{"compound": "Y₅Sc₄In₄ (101)", "space_group": "I4/m", "system": "film 8.8 angstroms in thickness", "method": "r²SCAN", "mean distance to the nearest neighbour [Å]": 3.004, "distance between the film's outermost nuclei [Å]": 7.548, "shortest distance between two atoms [Å]": 2.851}
{"compound": "Pb₅S₂SeTe₂ (010)", "space_group": "C2/m", "system": "film 8.7 angstroms in thickness", "method": "HSE", "calculated band gap [eV]": 1.65}
{"compound": "BaAu₃Si (112̄0)", "space_group": "R3m", "system": "film 10.1 angstroms in thickness", "method": "r²SCAN", "mean distance to the nearest neighbour [Å]": 2.599}
{"compound": "perovskite YTiO₃", "system": "sulfur atom occupying an oxygen lattice site (4-fold site), 1/24 substitution", "method": "HSE", "remark": "doubtful", "calculated widest gap near the Fermi level [eV]": 2.078, "experimental value": "undoped YTiO3 (orthorhombic perovskite, Pnma): band gap = 1.0 eV (Mott gap)"}
{"compound": "HfZr₃P₄", "space_group": "Pm3̄m", "system": "arsenic atom occupying a phosphorus lattice site (next to 2 Hf and 4 Zr), 1/16 substitution", "method": "HSE", "substitution energy [eV]": 0.49}
{"compound": "antiperovskite Sc₃InN", "space_group": "Pm3̄m", "system": "zinc atom occupying an indium lattice site, 1/7 substitution", "method": "GGA-PBEsol", "substitution energy [eV]": 0.74}
{"compound": "CoPtCu (110)", "space_group": "I4mm", "system": "film 11.3 angstroms in thickness", "method": "r²SCAN", "density of states within about 0.2 eV of the Fermi level [states/eV per atom]": 0.634, "spin polarisation near the Fermi level [%]": -51.89, "largest spin moment on one atom [μB]": 2.117}
{"compound": "Cs₃ClBr₂ (101̄0)", "space_group": "P3̄m1", "system": "film 13.0 angstroms in thickness", "method": "HISS", "calculated smallest direct gap [eV]": 4.518}
{"compound": "TiMoCoAl", "space_group": "F4̄3m", "method": "LDA", "remark": "doubtful", "bulk modulus [GPa]": 176}
{"compound": "ScPt₇", "space_group": "Fm3̄m", "system": "palladium atom occupying a platinum lattice site (next to 10 Pt and 2 Sc), 1/28 substitution", "method": "r²SCAN", "lattice constant a [Å]": 7.921, "mean distance from the doped site to its 12 nearest neighbours [Å]": 2.797, "change in volume per atom [%]": -0.089}
{"compound": "La₂NiAgZn", "space_group": "P2₁/m", "method": "HISS+SOC", "calculated band gap [eV]": 0.00}
{"compound": "ScSeS", "space_group": "P1̄", "method": "LDA", "calculated band gap [eV]": 1.07}
{"compound": "Co₄NiCu₂", "space_group": "R3m", "system": "iridium atom occupying a cobalt lattice site (next to 6 Co, 3 Cu and 3 Ni), Ir doping level: 6.25%", "method": "LDA", "density of states within about 0.4 eV of the Fermi level [states/eV per atom]": 1.157, "spin polarisation near the Fermi level [%]": -53.04, "net spin moment of the cell [μB]": 25.37, "largest spin moment on one atom [μB]": 1.565}
{"compound": "BaAl₂Si₂ (101)", "space_group": "I4/mmm", "system": "film 12.0 angstroms in thickness", "method": "LDA", "remark": "doubtful: it includes the strain energy of another functional's geometry", "surface energy [J/m²]": 0.95}
{"compound": "kieserite-type H₂CoSO₅", "method": "LDA+U", "largest spin moment on one atom [μB]": 2.660}
{"compound": "CaAl₂S₂Se₂", "space_group": "Cccm", "system": "neutral native aluminum interstitial, supercell of 56 atoms", "method": "r2SCAN+rVV10", "calculated widest gap near the Fermi level [eV]": 1.817, "calculated gap between filled and empty levels [eV]": 1.005}
{"compound": "NiCuSn₂", "space_group": "Pmma", "system": "lithium atom occupying a nickel lattice site, 1/8 substitution", "method": "LDA", "density of states within about 0.4 eV of the Fermi level [states/eV per atom]": 0.475}
{"compound": "MoAl₄", "space_group": "I4/m", "method": "HISS", "calculated band gap [eV]": 0.00}
{"compound": "GaAlP2", "space_group": "P2/m", "system": "neutral P-on-Ga antisite, 48-atom cell, from the pure elements", "method": "LDA", "remark": "doubtful: it includes the strain energy of another functional's geometry", "defect formation energy [eV]": 1.87}
{"compound": "Cs2NH5", "space_group": "Cm", "method": "PET-MAD-S 1.6 (machine-learned potential)", "bulk modulus [GPa]": 9}
{"compound": "Zr7C2N5", "space_group": "P-1", "system": "P substituting for N (site 1 of 3), 1 in 10", "method": "r²SCAN", "lattice constant a [Å]": 3.308, "lattice constant b [Å]": 5.732, "lattice constant c [Å]": 9.926, "mean distance from the doped site to its 6 nearest neighbours [Å]": 2.477, "change in volume per atom [%]": 3.659}
{"compound": "PdNi₂ (100)", "space_group": "Immm", "system": "film 6.5 angstroms in thickness", "method": "GGA-PBEsol", "net moment [μB per atom]": 0.58}
{"compound": "Ag₂GeS₃ (010)", "space_group": "Cc", "system": "film 18.1 angstroms in thickness", "method": "GGA-PBEsol", "surface energy [J/m²]": 0.36}
{"compound": "Rb₂CdCl₂Br₂", "space_group": "I4/mmm", "system": "neutral missing rubidium atom, supercell of 35 atoms", "method": "GGA-PBEsol", "calculated widest gap near the Fermi level [eV]": 2.861, "calculated gap between filled and empty levels [eV]": 0.000}
{"compound": "YbNi2B2C", "space_group": "I4/mmm", "system": "Fe substituting for Ni, 25% Fe", "method": "HSEsol", "density of states within about 0.4 eV of the Fermi level [states/eV per atom]": 0.355}
{"compound": "Sr2MgSb2", "space_group": "Cmc21", "method": "r2SCAN+rVV10", "calculated band gap [eV]": 1.21}
{"compound": "Ba₄AgAuO₆", "space_group": "Cmcm", "system": "chlorine atom occupying an oxygen lattice site (site 3 of 3), 1/12 substitution", "method": "r²SCAN", "lattice constant a [Å]": 13.55, "lattice constant b [Å]": 5.927, "lattice constant c [Å]": 11.45, "mean distance from the doped site to its nearest neighbour [Å]": 2.440, "change in volume per atom [%]": 4.472}
{"compound": "CaYPt₄Sn₂", "space_group": "P6̄m2", "system": "neutral missing tin atom, 32-atom supercell, referenced to the pure elements", "method": "r²SCAN", "defect formation energy [eV]": 2.64}
{"compound": "IrAlO₄ (100)", "space_group": "Cmmm", "system": "film 12.4 angstroms in thickness", "method": "MACE-MPA-0 (machine-learned potential)", "surface energy [J/m²]": 1.59}
{"compound": "Cd₄Hg₂S₃Se₃", "space_group": "Pmm2", "system": "neutral missing cadmium atom (site 4 of 4), supercell of 24 atoms", "method": "HSE", "calculated widest gap near the Fermi level [eV]": 1.320, "calculated gap between filled and empty levels [eV]": 0.000}
{"compound": "GeSi₂N₄", "space_group": "P2₁/m", "system": "indium atom occupying a silicon lattice site (site 1 of 2), 1/8 substitution", "method": "GGA-PBEsol", "remark": "doubtful: the moment doesn't fit the electron count, so bands are partly filled on this k-mesh", "net spin moment of the cell [μB]": 0.695, "largest spin moment on one atom [μB]": 0.137}
{"compound": "FePdNi", "space_group": "I4mm", "method": "GGA-PBEsol", "longitudinal speed of sound in a polycrystal [km/s]": 5.660, "transverse speed of sound in a polycrystal [km/s]": 2.939, "elastic Debye temperature [K]": 425.2}